{"compound": "gas-phase dissociation HfCp(OH) → HfCp + OH", "method": "ωB97M-V//ωB97X-D3(BJ)", "remark": "not checked against measurements; spin-contaminated", "bond dissociation energy at 0 K [eV]": 5.75}
{"compound": "the gas-phase dissociation SiMe2(OH) → SiMe2 + OH", "method": "B2GP-PLYP-D3(BJ)//ωB97X-D3(BJ)", "remark": "not checked against measurements", "bond dissociation energy at 0 K [eV]": 4.35}
{"compound": "gas-phase dissociation GeMe(OH) → GeMe + OH", "method": "CCSD(T)//ωB97X-D3(BJ)", "remark": "not checked against measurements", "bond dissociation energy at 0 K [eV]": 4.44}
{"compound": "the gas-phase dissociation InMeEt → InMe + C2H5", "method": "ωB97M-V//ωB97X-D3(BJ)", "remark": "not checked against measurements", "bond dissociation energy at 0 K [eV]": 0.89}
{"compound": "the gas-phase dissociation Si(OH)(OMe)3 → Si(OH)(OMe)2 + OCH3", "method": "B2GP-PLYP-D3(BJ)//ωB97X-D3(BJ)", "remark": "not checked against measurements", "bond dissociation energy at 0 K [eV]": 5.31}
{"compound": "vapor-phase MgI(NH2) splitting into neutral MgI and NH2 fragments", "method": "r2SCAN-D4//ωB97X-D3(BJ)", "remark": "not checked against measurements", "bond dissociation energy at 0 K [eV]": 3.29}
{"compound": "the gas-phase dissociation SiH2(OMe)2 → SiH(OMe)2 + H", "method": "CCSD(T)//ωB97X-D3(BJ)", "remark": "not checked against measurements", "bond dissociation energy at 0 K [eV]": 4.06}
{"compound": "the gas-phase dissociation IrI(CO)2 → Ir(CO)2 + I", "method": "PBE0-D3(BJ)//ωB97X-D3(BJ)", "remark": "not checked against measurements; includes a large, rough spin-orbit shift", "bond dissociation energy at 0 K [eV]": 2.91}
{"compound": "removal of one chlorine atom from an isolated IrCl4 molecule to leave IrCl3", "method": "PBE0-D3(BJ)//ωB97X-D3(BJ)", "remark": "not checked against measurements", "bond dissociation energy at 0 K [eV]": 2.35}
{"compound": "the gas-phase dissociation WO(NMe2) → W(NMe2) + O", "method": "CCSD(T)//ωB97X-D3(BJ)", "remark": "not checked against measurements", "bond dissociation energy at 0 K [eV]": 7.28}
{"compound": "the gas-phase dissociation CoOCl → CoCl + O", "method": "ωB97M-V//ωB97X-D3(BJ)", "remark": "not checked against measurements; unsure, as CCSD(T) disagrees", "bond dissociation energy at 0 K [eV]": 3.86}
{"compound": "the gas-phase dissociation Hf(OMe)4(PH3) → Hf(OMe)3(PH3) + OCH3", "method": "B2GP-PLYP-D3(BJ)//ωB97X-D3(BJ)", "remark": "not checked against measurements", "bond dissociation energy at 0 K [eV]": 5.10}
{"compound": "gas-phase dissociation SiMe3 → SiMe2 + CH3", "method": "PBE0-D3(BJ)//ωB97X-D3(BJ)", "remark": "not checked against measurements", "bond dissociation energy at 0 K [eV]": 2.83}
{"compound": "removal of one iodine atom from an isolated GaFI molecule to leave GaF", "method": "ωB97M-V//ωB97X-D3(BJ)", "remark": "not checked against measurements", "bond dissociation energy at 0 K [eV]": 0.60}
{"compound": "the gas-phase dissociation GaF2(NH2) → GaF2 + NH2", "method": "CCSD(T)//ωB97X-D3(BJ)", "remark": "not checked against measurements", "bond dissociation energy at 0 K [eV]": 3.81}
{"compound": "the gas-phase dissociation Al(EtCp) → Al + EtCp", "method": "B2GP-PLYP-D3(BJ)//ωB97X-D3(BJ)", "remark": "not checked against measurements", "bond dissociation energy at 0 K [eV]": 3.93}